CsTaS₃ (P6₃mc); r2SCAN meta-GGA; largest principal effective mass of holes: 1.44 mₑ; energy separation to the next band at the valence band maximum: 0.66 eV; minimum energy separation to the next conduction band for states near the CBM: 1.26 eV; closest approach in energy of the top valence band to the next lower band around the VBM: 0.49 eV; energy of the lowest opposite-spin conduction state above the conduction band minimum: 0.00 eV; splitting between the spin-up and spin-down valence band maxima: 0.00 eV
DyMg₅CuAg₃ (R3m); PBEsol, quasi-harmonic to first order; average linear thermal expansion coefficient at 300 K (PBEsol): 20.6 ×10⁻⁶ K⁻¹; thermodynamic Gruneisen parameter γth from PBEsol at T = 300 K: 1.81; PBEsol thermal pressure coefficient at 300 K: 3.78 MPa/K